Computed values

With SG4, we obtain for WMo₂Si₆ (Fmmm, orthorhombic) a density of states within about 0.2 eV of the Fermi level of 0.079 states/eV per atom.
Calculations on GeTe (P3m1, trigonal) with hybrid DFT (HSE06) yield a density of states within about 0.2 eV of the Fermi level of 0.070 states/eV per atom.